SiO2 in I-4, No. 82, (110) face, slab thickness = 6.3 Å by DFT-PBE => surface energy 1.59 J/m2; vs experiment: SiO2 (amorphous): mean surface energy 0.259 J/m² (296 K, surface enthalpy, dried precipitated silica gel, heat of solution calorimetry)
ordered In0.4Ga0.6P in R3m, No. 160, (11-20) face, slab thickness = 4.0 Å by rSCAN (remark: doubtful: it includes the strain energy of another functional's geometry) => surface energy 0.60 J/m2
B2 YAu in Pm-3m, (110) surface, 5.1 Å film by PET-OMAD-S (machine-learned potential) => surface energy 0.91 J/m2
HfCoGa in P-62m, (10-10) surface, 17.9 Å film by DFT (LDA) (remark: doubtful: it includes the strain energy of another functional's geometry) => surface energy 2.71 J/m2
YLuO3 in P3m1, No. 156, (11-20) face, slab thickness = 7.2 Å by CHGNet 0.3.0 (machine-learned potential) => surface energy 1.15 J/m2
WZnO4 in P2/c, No. 13, (010) face, slab thickness = 11.4 Å by CHGNet 0.3.0 (machine-learned potential) => surface energy 0.29 J/m2
InAg in P-6m2, No. 187, (11-20) face, slab thickness = 9.5 Å by DFT-PBEsol => surface energy 0.55 J/m2
tetragonal LaC2 in I4/mmm, (100) surface, 7.8 Å film by DFT-PBE (remark: doubtful: it includes the strain energy of another functional's geometry) => surface energy 1.15 J/m2
laurite (RuS2), (001) face, slab thickness = 5.6 Å by DFT (r2SCAN) => surface energy 1.25 J/m2
orthorhombic Ca2Ge, (010) face, slab thickness = 9.6 Å by PET-OMat-S (machine-learned potential) => surface energy 0.67 J/m2
WAg4O4 in I4/mmm, No. 139, (001) face, slab thickness = 4.8 Å by DFT (r2SCAN) => surface energy 0.33 J/m2
ZnMg2O3 in P-3m1, No. 164, (11-20) face, slab thickness = 4.5 Å by PBE+D3 (remark: doubtful: it includes the strain energy of another functional's geometry) => surface energy 2.42 J/m2
WTaN2 in P3m1, No. 156, (11-20) face, slab thickness = 7.6 Å by SevenNet-l3i5 (machine-learned potential) => surface energy 0.98 J/m2
InGaN2 in P3m1, (11-20) surface, 6.7 Å film by PET-OMat-S (machine-learned potential) => surface energy 1.22 J/m2
zinc-blende GaP, (110) face, slab thickness = 15.6 Å by PET-MAD-S 1.6 (machine-learned potential) => surface energy 0.88 J/m2; vs experiment: surface energy 1.9 J/m² (zinc-blende, (110) face)
B1 MgO, (001) face, slab thickness = 6.2 Å by SevenNet-0+D3(BJ) (machine-learned potential) => surface energy 1.33 J/m2; vs experiment: surface energy 1.15 J/m² ((001) face, extrapolated to 0 K)
CaCsBr3 in P63/mmc, No. 194, (10-10) face, slab thickness = 6.7 Å by DFT (r2SCAN) => surface energy 0.09 J/m2
PtMnAs in F-43m, No. 216, (110) face, slab thickness = 4.2 Å by DFT-PBEsol => surface energy 1.26 J/m2
W2C in Pbcn, (001) surface, 5.2 Å film by DFT-PBEsol => surface energy 3.54 J/m2
α-Ti in P63/mmc, No. 194, (0001) face, slab thickness = 13.7 Å by PET-MAD-S 1.6 (machine-learned potential) => surface energy 2.20 J/m2; vs experiment: Ti (P63/mmc): mean surface energy 1.7 J/m²
CdMg5O6 in C2/m, No. 12, (100) face, slab thickness = 4.6 Å by PBE+D3 (remark: doubtful: it includes the strain energy of another functional's geometry) => surface energy 2.86 J/m2
NiPdGe in P4/nmm, No. 129, (100) face, slab thickness = 5.4 Å by DFT-PBE (remark: doubtful: it includes the strain energy of another functional's geometry) => surface energy 1.59 J/m2
ordered Ge0.5Si0.5O2 in P-421m, No. 113, (001) face, slab thickness = 11.1 Å by DFT-PBEsol => surface energy 2.65 J/m2
ScCd3 in P63/mmc, (0001) surface, 9.6 Å film by DFT-PBEsol => surface energy 0.96 J/m2
NaKSe in F-43m, No. 216, (110) face, slab thickness = 7.7 Å by DFT-PBEsol => surface energy 0.26 J/m2
L12 AuPd3 in Pm-3m, (111) surface, 11.3 Å film by DFT-PBE (remark: doubtful: it includes the strain energy of another functional's geometry) => surface energy 1.19 J/m2
face-centered cubic Au, (111) face, slab thickness = 4.7 Å by DFT-PBE => surface energy 0.71 J/m2; vs experiment: Au (Fm-3m): mean surface energy 1.41 J/m² (at melting point, in vacuum, zero creep)
wurtzite InAs, (10-10) face, slab thickness = 11.2 Å by DFT-PBE => surface energy 0.42 J/m2; vs experiment: InAs (F-43m): surface energy 0.43 J/m² (single crystal, (110) face, indentation)
zinc-blende CdTe in F-43m, (110) surface, 9.4 Å film by MACE-MPA-0+D3(BJ) (machine-learned potential) => surface energy 0.32 J/m2
TiHfGeSi3 in C2, No. 5, (100) face, slab thickness = 8.6 Å by DFT-PBEsol => surface energy 1.83 J/m2
TaTiSiGe in Cm, No. 8, (010) face, slab thickness = 7.1 Å by PET-OMat-S (machine-learned potential) => surface energy 1.63 J/m2
ordered Mg0.5Zn0.5O in C2/m, No. 12, (010) face, slab thickness = 6.0 Å by DFT-PBEsol => surface energy 1.85 J/m2